DFT results

Compound & Symmetry & Case & Method & Remark & Result & measured \\
\hline
Sc2GaN3 & Immm & -1.2% biaxial strain in the (001) plane & B3LYP & - & calculated smallest direct gap 3.111 eV & - \\
SnPbGe4S2Te4 & Cm & +3% biaxial strain in the (001) plane & PET-OMAD-S (machine-learned potential) & - & volume 27 Å³/atom & - \\
ordered GaSb0.125P0.875 & F-43m & - & DFT (r2SCAN) & doubtful & mean lattice thermal conductivity at 300 K 37.26 W/(m K); mean lattice thermal conductivity at 300 K with a single isotope of each element 39.11 W/(m K) & - \\
SiO2 (silicon(IV) oxide) & P2_1/c & -0.75% biaxial strain in the (100) plane & DFT (r2SCAN) & - & lattice constant a 8.479 Å; lattice constant b 4.962 Å; lattice constant c 9.953 Å; density 2.330 g/cm³; mean distance to the nearest neighbour 1.612 Å; shortest distance from O to its first shell of neighbours 1.611 Å & unstrained SiO2 (hexagonal): density = 2650 kg/m³ (298 K) \\
Mg2TiGa & P4/mmm & - & AM05 & - & volume 18 Å³/atom & - \\
Cd5ZnSe3Te3 & P3m1 & - & DFT-PBEsol & - & lowest optical phonon at the zone centre (negative if imaginary) 19.19 cm⁻¹; mean lattice thermal conductivity at 300 K 3.537 W/(m K); lattice thermal conductivity across the c axis at 300 K 3.800 W/(m K); mean lattice thermal conductivity at 300 K with a single isotope of each element 3.580 W/(m K) & - \\
In2Ga2N3Sb & R3m & - & r2SCAN+D3(BJ) & - & density of states within about 0.2 eV of the Fermi level 0.113 states/eV per atom & - \\
Au3Zn2Al & Cmmm & at 2.5 GPa & hybrid DFT (HSE06) & - & volume 16 Å³/atom & - \\